{"formula": "CdO (cadmium(II) oxide)", "case": "freestanding sheet", "xc": "PBE", "work function [eV]": 4.7}
{"formula": "SnNb2S6", "case": "sheet", "xc": "PBEsol", "work function [eV]": 5.5}